Simulation summary

HSE run on β-Si3N4 (P63/m), Hf on Si's site finished: distance from the Hf atom to its nearest neighbour, N (charge -4) = 1.92 Å, displacement of the Hf atom from the lattice site (charge -4) = 0.60 Å
r²SCAN run on monoclinic Al₇BN₈ (Cm), Hf_B, alloy with an ordered atomic arrangement finished: distance from the Hf atom to its nearest neighbour, N (charge +1) = 2.03 Å, displacement of the Hf atom from the lattice site (charge +1) = 0.17 Å, distance from the Hf atom to its nearest neighbour, N (charge 0) = 2.07 Å, displacement of the Hf atom from the lattice site (charge 0) = 0.32 Å
DD-RSH-CAM run on wurtzite AlN (P63mc), Hf on Al's site finished: distance from the Hf atom to its nearest neighbour, N (charge +1) = 2.03 Å, displacement of the Hf atom from the lattice site (charge +1) = 0.07 Å, distance from the Hf atom to its nearest neighbour, N (charge 0) = 2.03 Å, displacement of the Hf atom from the lattice site (charge 0) = 0.16 Å, distance from the Hf atom to its nearest neighbour, N (charge -1) = 2.11 Å, displacement of the Hf atom from the lattice site (charge -1) = 0.37 Å
HSE run on monoclinic GaAl₇N₈ (Cm), Hf_Al, alloy with ordered site occupancy, 4b crystallographic site with 4 adjacent nitrogen atoms, 1.89 Å away on average finished: distance from the Hf atom to its nearest neighbour, N (charge +1) = 2.02 Å, displacement of the Hf atom from the lattice site (charge +1) = 0.06 Å, distance from the Hf atom to its nearest neighbour, N (charge 0) = 2.03 Å, displacement of the Hf atom from the lattice site (charge 0) = 0.16 Å, distance from the Hf atom to its nearest neighbour, N (charge -2) = 2.01 Å, displacement of the Hf atom from the lattice site (charge -2) = 0.40 Å